* polar orthorhombic Hf0.5Zr0.5O2 whose cation sites are 3.12% Gd and 3.12% Sc, with 1.56% of the O sites vacant to compensate, zero stress, one Hf15Zr15GdScO63 special quasirandom structure (SQS): HSE06 on r2SCAN+rVV10 geometries (remark: not checked against measurements; 4f levels left out) calculated Eg (counting any defect levels) 4.83 eV
* bilayer of MoSSe (S-Mo-Se from the bottom) in AbA CbC stacking, stacking listed bottom to top, anions in uppercase: rev-vdW-DF2 with spin-orbit coupling (remark: not checked against measurements) vacuum-aligned VBM at Γ (upper-side vacuum) -4.756 eV, projected weight of the highest-energy valence band state on layer 1 from the bottom 78 %, projected weight of the highest-energy valence band state on layer 2 from the bottom 22 %, K-valley conduction band edge Ec relative to the vacuum level on the upper side -3.858 eV, proportion of the conduction-band-edge state localised in layer 1 from the bottom 0.00 %, proportion of the conduction-band-edge state localised in layer 2 from the bottom 100 %
* Y-doped m-Hf0.5Zr0.5O2 (space group P21/c), 6.25 cat.% Y, with 1.56% compensating and 3.12% uncompensated vacancies on the O sites, zero stress, one Hf15Zr15Y2O61 special quasirandom structure (SQS): r2SCAN+rVV10 (remark: not checked against measurements; a structure wasn't relaxed in its final electronic state; an electronic state is unsure) minimum pseudocubic lattice parameter 5.137 Å, middle pseudocubic lattice parameter 5.210 Å, max(apc, bpc, cpc) 5.290 Å
* H⁻ formation from gaseous As2H4 by electron-induced ion-pair dissociation, leaving AsH2AsH⁺, parent molecule: diarsane: CCSD(T)//ωB97X-D3(BJ) (remark: not checked against measurements) thermochemical onset at 0 K 10.35 eV
* 4H-SiC(000-1) with single-bilayer steps and hydrogen passivation everywhere but the reaction site, reaction SiH2(g) → SiH2* (addition to dangling bonds; the Si atom bridges the two sites) at an atom of a step's edge and the lower terrace's nearest (bare Si and bare C), 2.62 nm² surface cell: r2SCAN+rVV10 (remark: a structure isn't fully relaxed) ΔZPE of reaction (separated reactants → product) 0.21 eV
* a-SiBCN containing 8 at.% H (Si28B24N54C8H10 cell), one H2O molecule, at the minimum-energy site of one simulation cell, centre 1.89 Å from the closest atom of the guest-free glass, closest contact O···B = 1.59 Å: r2SCAN on r2SCAN+rVV10 geometries (remark: not checked against measurements; the glass is a bond-switching model; for the intact gas, which may also react with the glass) gas insertion energy E_ins (w.r.t. the free gas, negative for binding) -0.53 eV
* the gas-phase reaction Al(CH3CH(CH3)O)(CH3)2 → Al(CH3)3 + CH3CHO: RPBE//PBE0-D3(BJ) (remark: not checked against measurements) enthalpy change for the reaction at 298 K 128.8 kJ mol⁻¹
* gaseous MoOCl(OiPr)⁻, doublet, anion of: chloro(isopropoxo)oxomolybdenum: ωB97M-V//ωB97X-D3(BJ) electronic energy of the quartet relative to the doublet 0.33 eV
* Sc_Al–Sc_Al pair at the 180° (21-30) domain wall in wurtzite AlN, an IDB* broken by a kink at every 2.5 cells, which steps forward by shifting these kinks along, carrying one defect of charge 0 on every 123 Å² of wall, placed at (0.333, 0.667, 0) and (-0.667, -0.333, 0) in the cell of the non-polar parent: PBEsol on r2SCAN+rVV10 geometries (remark: not checked against measurements) highest overall energy barrier for domain-wall motion past the defect in the easier direction 1.468 eV, ΔE_barrier for the DW to pass the defect, overall, harder direction 1.477 eV, domain-wall motion barrier without the defect, for the same wall area 1.397 eV
* the aqueous cleavage of the B-N bond of B(OH)2-NHB(NH2)2 (a cluster model of boron nitride) by OH⁻, 3 further explicit waters, etchant at 1 mol/L, associative path: r2SCAN-D4/SMD//B3LYP-D4 (remark: this method missed its lab check) free energy of the product complex with respect to the isolated reactants at 25 °C -26.8 kJ mol⁻¹
* α-cristobalite SiO2(101) with 4.9 Q³ silanols/nm², O atom (in C2H7O3Si; bonded to H and Si; accepting an H bond from O, donating an H bond to O) of the adsorbed product of the step O-Si(nPr)(OMe)2* + H2O → O-Si(OH)(OMe)2* + C3H8 (earlier: Si(nPr)(OMe)3 binds at O-H and loses OMe as MeOH), surface coverage 0.61 nm⁻²: HSE06 ΔSCF on r2SCAN+rVV10 geometries (remark: its lab check passed, but had no case like this; the product may have lower forms) O 1s XPS binding energy referred to the vacuum level of the surface before adsorption and calibrated to a single measured peak 538.50 eV, binding energy offset of the oxygen 1s photoemission peak from the substrate's own peak 0.55 eV
* the gas-phase dissociation SnS → Sn + S: B2GP-PLYP-D3(BJ)//ωB97X-D3(BJ) (remark: not checked against measurements; an atom's spin-orbit lowering may be too small) bond dissociation energy D_0 4.87 eV
* the gas-phase reaction Al(C2H5)2Cp → AlH(C2H5)Cp + C2H4: CCSD(T)//PBE0-D3(BJ) (remark: the same calculation in ωB97M-V missed its lab check) enthalpy change for the reaction at 298 K 114.0 kJ mol⁻¹
* m-ZrO2 (space group P21/c) with substitutional Y at 6.25% and Ga at 6.25% of cation sites plus charge-compensating vacancies at 3.12% of O sites, zero stress, one Zr28Y2Ga2O62 special quasirandom structure (SQS): r2SCAN+rVV10 effective coordination number of O 3.3, average bond length of O 2.129 Å
* gas-phase reaction Si(CH3)3(OCH3) + Si(NH2)(OSiH3)3 → Si(CH3)3(NH2) + Si(OCH3)(OSiH3)3, second reactant: a molecular model of an amino group on oxide; surface modeled: silicon oxynitride: ωB97X-D3(BJ) entropy of activation at 298 K and 1 bar (singlet pathway, from separated reactants) -263.2 J/(mol K), ZPE correction to the singlet barrier height measured from the isolated reactants 16.1 kJ mol⁻¹
* amorphous mixed oxide of indium, gallium and zinc in the atomic proportions 1:1:2, O atom (neighbours Ga at 1.87 Å (which has 4 O), Zn at 1.96 Å (4 O), Zn at 1.99 Å (4 O), Zn at 2.12 Å (4 O); 3.94 Å from the defect) at an O vacancy (charge +2; the missing O was bonded to 2 In and 2 Zn; nearest metals In at 2.0 Å, Zn at 2.4 Å, In at 2.5 Å, Zn at 3.2 Å and Zn at 3.3 Å), spectrum broadened by 1 eV, photon energies calibrated using the experimental ZnO peak: r2SCAN with half a core hole (remark: such values missed their lab check; a learned potential made the glass; includes a lasting rearrangement of the glass) onset energy of the oxygen K-edge NEXAFS spectrum at the 0.25 Mb level 532.64 eV, spectral centroid Ec of the oxygen K-edge absorption in the range 528 to 548 eV 538.73 eV, O K-edge absorption peak energy (single peak) 537.2 eV
* first transition state for H3PO4-assisted hydrolysis of the Si–N bond in the silicon nitride cluster model Si(NHSiH3)2(OH)-NHSiH3 in aqueous solution, 3 further explicit waters, etchant at 1 mol/L, associative path; at this point: Si-O forms: B3LYP-D4/C-PCM Si–N distance to the leaving group 1.844 Å, magnitude of the imaginary vibrational frequency 82 cm⁻¹, incipient Si–O bond length 2.214 Å, attack angle relative to the bond to the leaving group 81 °
* fluorine substituting for oxygen in amorphous gallium zinc oxide with Ga:Zn = 1:5, relative to half a molecule each of F2 and O2, electron chemical potential at the CBM, O site with original nearest neighbours Zn at 1.88, 1.90 Å and Ga at 1.98 Å: DFT-HSE06 (remark: a learned potential made the glass; not checked against measurements; one site in one model) defect formation energy E^f[X^q] for q = +1 -1.29 eV, defect formation energy E^f[X^q] for q = -1 0.48 eV
* ZnO, B atom occupying a Zn lattice site, charge state +1, free-carrier scattering neglected, defect concentration 1 × 10²⁰ cm⁻³, directionally averaged: r2SCAN + T-matrix and Boltzmann transport (remark: this method missed its lab check on dopants that give free carriers; the defect's scattering is probably a little low) lattice contribution to the thermal conductivity at 200 K 53.4 W/(m·K), lattice contribution to the thermal conductivity at 400 K 26.3 W/(m·K), lattice contribution to the thermal conductivity at 600 K 16.9 W/(m·K)
* m-ZrO2 (space group P21/c) with substitutional Al at 6.25% and Ce at 3.12% of cation sites plus charge-compensating vacancies at 1.56% of O sites, zero stress, one Zr29Al2CeO63 special quasirandom structure (SQS): r2SCAN+rVV10 average Born effective charge of Al 3.40 e, average Born effective charge of Zr 5.27 e, average Born effective charge of Ce 5.49 e, average Born effective charge of O -2.62 e
* free pair of neutral rhodium and tungsten atoms, lowest electronic state found, relative to the separated-atom limit: scalar-relativistic r2SCAN (remark: not checked against measurements; lacks spin-orbit coupling, which matters here) interaction energy at a separation of 1.1 Å 135.9 eV, interaction energy at a separation of 1.2 Å 80.87 eV, interaction energy at a separation of 1.3 Å 47.04 eV, interaction energy at a separation of 1.4 Å 26.19 eV, interaction energy at a separation of 1.5 Å 13.43 eV, interaction energy at a separation of 1.6 Å 5.752 eV
* gas-phase dissociative ionization e⁻ + Ir(EtCp)(CO)2 → Ir(CO)2⁺ + EtCp + 2 e⁻: B2GP-PLYP-D3(BJ)//ωB97X-D3(BJ) (remark: not checked against measurements; a ground state's spin is unsure) thermochemical onset at 0 K 12.97 eV
* amorphous mixed oxide of indium, gallium and zinc in the atomic proportions 1:4:1, Ga atom (bonded to 4 O; 3.56 Å from the defect) at interstitial H (charge -1; as a hydroxyl; nearest metals Ga at 2.4 Å, Ga at 2.4 Å, Ga at 2.5 Å, In at 2.7 Å and In at 2.9 Å): DFT-r2SCAN (remark: not checked against measurements; a learned potential made the glass; metals trap two of the electrons, and in HSE06 such forms are almost never as stable as charge +1; includes a lasting rearrangement of the glass; without the cell's charged background, about 0.2 eV higher per unit of positive charge; with the core hole its sign may differ) initial-state Ga 1s core-level binding energy shift relative to the Ga average in the defect-free film 0.06 eV, initial-state chemical shift of the Ga 1s XPS binding energy from the same atom's defect-free value -0.18 eV
* AlN(10-10), with one F on each top Al and one H on each top N, etch step *AlF + *NH + HF(g) + HF(g) → *AlF-F + *NH-H + HF(g) (HF splitting its H-F bond over AlF and NH, with a second HF as the proton's relay), 0.93 nm² cell: RPBE//r2SCAN+rVV10 (remark: not checked against measurements; a better way to the gas may need less) E_des of the gaseous product 0.21 eV